Calculated properties

With LDA on r2SCAN+rVV10 geometries, we obtain for a freestanding (001)-oriented tetragonal HfO₂ (P42/nmc) thin film with a thickness of 6 cation layers (Miller indices referred to a 3.6 × 3.6 × 5.2 Å cell, under +3% biaxial strain, clean surfaces, symmetry-constrained) (remark: not checked against measurements; keeps its phase only while its symmetry is held) a surface energy (mean of both faces, relative to the equally strained crystal) of 1.71 J/m², an energy relative to the bulk monoclinic (P21/c) phase without strain of 757.0 meV per cation and a magnitude of the difference between its faces' vacuum levels of 0.00 eV.
Calculations on the reaction SiH3CH3(g) → SiH2CH3* + H* (dissociative adsorption) at the two atoms of one dimer (bare Ge and bare Ge) on clean Si(001)-(2×1) (2.36 nm² supercell) with r2SCAN+rVV10 (remark: this method missed its lab check on barriers) yield an activation barrier (from the adsorbed state) of 0.55 eV, a transition-state energy (relative to the separated reactants) of 0.03 eV and a reverse barrier of 1.75 eV.
Calculations on MoF6 adsorbed on a full inhibitor layer of bis(dimethylamino)dimethylsilane (bound by SiMe2(NMe2)2 + H* → SiC4H12N* + C2H7N; 2.1 per nm²) on OH-terminated amorphous SiO₂ (4.1 OH nm⁻²) (1.45 nm² surface unit cell, gas-phase pressure of 10 Pa) with transition-state theory on optB88-vdW//r2SCAN+rVV10 (remark: not checked against measurements; one patch of a glass that a learned potential made; the slab has a lower form; with estimated vibrations) yield a log10 of the equilibrium fractional coverage by the intact molecule, ignoring reactions (400 °C) of -6.1.
Calculations on the reaction SiHCH3* → CH3* + SiH* on W(110) with optB88-vdW//rev-vdW-DF2 (remark: not checked against measurements) yield a reaction energy (each species adsorbed separately) of -0.02 eV.
With RPBE on rescaled r2SCAN geometries, we obtain for cleavage fracture on a (111) plane decorated with Fe_Cu substitutional defects in cubic copper (Cu) (#225) (Fe areal density 4.52 nm⁻², i.e. 1 per 4 in-plane primitive cells, uncharged cell, interlayer spacing 2.06 Å at the cut) (remark: the same calculation in r2SCAN missed its lab check) a change in the relaxed work of separation per Fe atom (its segregation energy from the crystal to the new surface, negative if it embrittles) of 0.17 eV and a relative change in the relaxed work of separation (from the pure crystal's) of 5.1 %.
Calculations on tBuCOOH adsorbed on hydroxylated monoclinic ZrO2(-111), with 4.5 bridging OH per nm² (intact molecule, surface coverage 0.75 nm^-2) with r2SCAN+rVV10 (remark: not checked against measurements; at best metastable, as a reacted form is lower in r2SCAN+rVV10) yield an adsorption energy (negative if bound) of -1.49 eV.
Calculations on F⁻ formation via the gas-phase ion-pair process SrF + e → F⁻ + Sr⁺ + e with CCSD(T)//ωB97X-D3(BJ) (remark: not checked against measurements) yield a thermochemical threshold energy at 0 K of 7.79 eV.
With RPBE//rev-vdW-DF2, we obtain for cod adsorbed on Si-terminated IrSi(011) (axes b < a < c) (cod: 1,5-cyclooctadiene) (remark: the same calculation in rev-vdW-DF2 missed its lab check) an adsorption energy (negative if bound) of -0.03 eV and a formation energy (against CH4(g) and H2(g)) of 9.27 eV.